DFT results

Ca3Cu2Zn2Sb4 (P-3m1, trigonal) by r²SCAN -> lattice constant a 4.442 Å, lattice constant c 15.64 Å
RhCu8 (I4/mmm, tetragonal), Ag_Cu center (next to 10 Cu and 2 Rh), substitution level 1/24 by GGA-PBEsol -> density of states within about 0.4 eV of the Fermi level 0.483 states/eV per atom
InGa4AlP4Sb2 (Cm, monoclinic) by SOGGA -> energy of mixing from In5AlP4Sb2 and Ga5AlP4Sb2 in the Cm structure 7.580 meV/atom
La3Rh2In3 (P-62m, hexagonal), (10-10) face, 13.2 Å slab by vdW-DF-cx (remark: doubtful: it includes the strain energy of another functional's geometry) -> surface energy 1.32 J/m2
Sn3GeSSe7 (P3m1), As substituting for Se (site 6 of 7), 1 in 21 by r2SCAN+D3(BJ) -> substitution energy 1.83 eV
Mn2CoAl (F-43m), Pb substituting for Al, 1 in 8 by BEEF-vdW (remark: doubtful: it includes the strain energy of another functional's geometry) -> substitution energy 2.32 eV
W2OF8 (C2/m, monoclinic) by r2SCAN+rVV10 -> lattice constant a 5.878 Å, lattice constant b 8.688 Å, lattice constant c 6.522 Å
In3BN4 (P63mc), P substituting for N (site 1 of 2), 1 in 16 by GGA-PBEsol -> calculated gap between filled and empty levels 0.000 eV
TaSn2 (I4/mcm, tetragonal) by r²SCAN -> lattice constant a 6.944 Å, lattice constant c 5.546 Å
Mo4SSe3Te4 (P1, triclinic), V_Te[0] center (site 4 of 4), supercell size: 24 atoms by HSE -> calculated widest gap near the Fermi level 0.765 eV, calculated gap between filled and empty levels 0.765 eV
CoPt2Pd2 (I4/mmm, tetragonal), (110) face, 3.8 Å slab by AM05 -> work function 5.17 eV
Zn3S2Te (P63mc, hexagonal) by optPBE-vdW (remark: doubtful: the gap is so narrow that the bands may be inverted) -> hole mass (harmonic mean over directions) 0.279 m_e
Ti2Co4Al3 (P-3m1, trigonal), Ti_Co[0] center (8-fold site), supercell size: 36 atoms by r²SCAN -> mean outward shift of the defect site's first shell of neighbours 0.076 Å, largest shift of a host atom 0.114 Å
LaYbH2O4 (Pm, monoclinic) by TPSS (remark: doubtful) -> hole mass (harmonic mean over directions) 2.056 m_e
Cd2OSe (I-42d, tetragonal) by HISS -> calculated smallest direct gap 1.341 eV
Ca3Zn2Ga (P4/mmm), (110) surface, 7.6 Å film by PET-OMat-S (machine-learned potential) -> surface energy 0.59 J/m2
CaNi2Zn3 (P6/mmm, hexagonal), Cu_Ni center, substitution level 1/12 by MACE-MPA-0 (machine-learned potential) -> substitution energy 0.31 eV
CuIn2AsTe2 (I-4m2), (100) surface, 6.5 Å film by GAM (remark: doubtful) -> work function 4.33 eV
NiIn6Bi2 (P-62m) by GGA-PBEsol (remark: doubtful) -> density of states within about 0.2 eV of the Fermi level 0.419 states/eV per atom
Ti4IrRh (P4/mmm), neutral Ti vacancy (next to 1 Ir, 4 Rh and 9 Ti), 24-atom cell, from the pure elements by vdW-DF-cx (remark: doubtful: it includes the strain energy of another functional's geometry) -> formation energy 3.68 eV
W3Mo3RuIr (R3, rhombohedral), V_W[0] center, 32-atom cell, μ_i = μ_i(pure element) by PET-MAD-S 1.6 (machine-learned potential) -> formation energy 2.67 eV
strontium zinc oxide (R-3m, rhombohedral), (11-20) face, 3.8 Å slab by r²SCAN -> surface energy 0.52 J/m2
Mn5Fe2 (C2/c, monoclinic) by HSE -> calculated band gap 0.00 eV
NbS3-I (P-1), Bi substituting for Nb (site 1 of 2), 1 in 8 by OFR2 (remark: doubtful: it includes the strain energy of another functional's geometry) -> substitution energy 3.33 eV
Nb2AgF12, Br_F center (site 3 of 6) in a sheet, substitution level 1/24 by r²SCAN (remark: doubtful: the cells may differ in a second way, such as a distortion that only some of them made, so their differences needn't come from the stated change) -> mean distance from the doped site to its 2 nearest neighbours 2.488 Å
Hf3Zr2SSe9 (P3m1, trigonal) by HSE06+D3(BJ) -> calculated widest gap near the Fermi level 1.010 eV, calculated gap between filled and empty levels 1.010 eV
FrCsAu6Se4 (C2/m, monoclinic) by HSE -> calculated band gap 2.82 eV
NaGdSe2 (R-3m), (11-20) surface, 8.3 Å film by optPBE-vdW -> net magnetic moment 1.75 μB/atom
Sc5Co2In4 (Pbam, orthorhombic) by r2SCAN+rVV10 -> volume 19.3 Å³/atom
Nb3Ir4Zn (P4/mmm, tetragonal), Ru_Ir center (next to 4 Ir and 8 Nb), substitution level 1/16 by r²SCAN -> substitution energy 0.89 eV
Ti3CoNi2 (Immm, orthorhombic) by r²SCAN -> volume 13.5 Å³/atom
Rb2TiSb2 (Ibam) by r2SCAN50 -> calculated band gap 2.68 eV